[r²SCAN+rVV10 on rescaled rev-vdW-DF2 geometries] subsurface interstitial C under the W(100) surface, 1.2 C atoms/nm², most stable site 2.15 to 4.3 Å deep (remark: the same calculation in rev-vdW-DF2 missed its lab check on pure metals): absorption energy E_abs (C from gaseous CH4 minus 2 H2, negative values exothermic) = 2.96 eV, E_rel with respect to C_ads = 3.06 eV
[r²SCAN+rVV10 on rescaled rev-vdW-DF2 geometries] atomic fluorine incorporated interstitially just below the Sc-terminated (010) facet of ScSi, axis convention c < a < b, Γ_F = 1.7 nm⁻², preferred site 0–2.15 Å deep (remark: the same calculation in rev-vdW-DF2 missed its lab check on pure metals; run without spin, though it may be magnetic; metastable, as a structure with a displaced host atom lies lower): energy change on inserting one F atom into the solid from gaseous HF with evolution of ½ H2 gas (negative if energy is released) = 1.04 eV, E_rel with respect to F_ads = 3.49 eV
[rev-vdW-DF2] interstitial C in the Mo(111) subsurface, most stable subsurface site within 2.15 Å of the surface, 1.9 C per nm² (remark: this method missed its lab check on pure metals): absorption energy E_abs (C from gaseous CH4 minus 2 H2, negative values exothermic) = 1.96 eV, E_rel with respect to C_ads = 0.80 eV
[r²SCAN+rVV10 on rescaled rev-vdW-DF2 geometries] Al-terminated γ-TiAl(110) slab with N in a subsurface interstitial position, indices of the four-atom cell, 1.5 N atoms/nm², most stable site 2.15 to 5 Å deep (remark: the same calculation in rev-vdW-DF2 missed its lab check on pure metals; the slab may have a lower magnetic state): N absorption energy E_abs referenced to gas-phase NH3 − 3/2 H2 (negative values are exothermic) = -1.25 eV, E_rel with respect to N_ads = -0.04 eV
[RPBE on rescaled rev-vdW-DF2 geometries] interstitial nitrogen just below the Al/Ru-terminated (110) surface of RuAl, most stable subsurface site within 2.15 Å of the surface, 1.3 N per nm² (remark: the same calculation in rev-vdW-DF2 missed its lab check on pure metals): N absorption energy E_abs referenced to gas-phase NH3 − 3/2 H2 (negative values are exothermic) = 1.76 eV, E_rel with respect to N_ads = 1.49 eV
[rev-vdW-DF2] interstitial carbon just below the Ni/Si-terminated (010) surface of NiSi, lattice parameters ordered b < a < c, 1.7 atoms nm⁻² C, minimum-energy site at most 2.15 Å deep (remark: this method missed its lab check on pure metals; a host atom moved far off its site): absorption energy E_abs (C from gaseous CH4 minus 2 H2, negative values exothermic) = 2.42 eV, E_rel with respect to C_ads = 0.67 eV
[r²SCAN+rVV10 on rescaled rev-vdW-DF2 geometries] subsurface interstitial S under the Si-terminated TaSi2(10-12) surface, 1.0 S atoms/nm², most stable site up to 2.15 Å deep (remark: the same calculation in rev-vdW-DF2 missed its lab check on pure metals; a host atom moved far off its site; metastable, as a structure with a displaced host atom lies over 1 eV lower): E_abs (S reference: H2S(g) − H2(g), exothermic if < 0) = 3.57 eV, E_rel with respect to S_ads = 5.78 eV
[rev-vdW-DF2] subsurface interstitial Cl under the Co/Si-terminated CoSi(100) surface, 1.3 Cl atoms/nm², most stable site 2.15 to 4.3 Å deep (remark: this method missed its lab check on pure metals; the clean slab may be magnetic; metastable, as a structure with a displaced host atom lies over 1 eV lower): energy change on inserting one Cl atom into the solid from gaseous HCl with evolution of ½ H2 gas (negative if energy is released) = 8.25 eV
[rev-vdW-DF2] interstitial P in the Cu(100) subsurface, most stable subsurface site at depths of 2.15 to 4.3 Å, 1.7 P per nm² (remark: this method missed its lab check on pure metals): P absorption energy E_abs referenced to gas-phase PH3 − 3/2 H2 (negative values are exothermic) = 1.87 eV, E_rel with respect to P_ads = 3.01 eV
[rev-vdW-DF2] subsurface interstitial H under the Ir(111) surface, 1.7 H atoms/nm², most stable site 2.15 to 4.3 Å deep: H solution energy relative to half a gas-phase H2 molecule (negative if exothermic) = 1.04 eV
[BEEF-vdW on rescaled rev-vdW-DF2 geometries] P absorbed interstitially beneath the Si/Ti mixed-terminated (131) surface of C54-type TiSi2, a < b < c convention, 1.4 P nm⁻², most stable subsurface site at a depth of 2.15–4.3 Å (remark: the same calculation in rev-vdW-DF2 missed its lab check on pure metals; metastable, as a structure with a displaced host atom lies over 1 eV lower): P absorption energy E_abs referenced to gas-phase PH3 − 3/2 H2 (negative values are exothermic) = 2.59 eV, E_rel with respect to P_ads = 4.29 eV
[rev-vdW-DF2] atomic boron incorporated interstitially just below the Al-terminated (100) facet of NiAl, most stable subsurface site within 2.15 Å of the surface, 1.5 B per nm² (remark: this method missed its lab check on pure metals; the clean slab may be magnetic; a host atom moved far off its site; metastable, as a structure with a displaced host atom lies lower): B absorption energy E_abs referenced to gas-phase BH3 − 3/2 H2 (negative values are exothermic) = 0.70 eV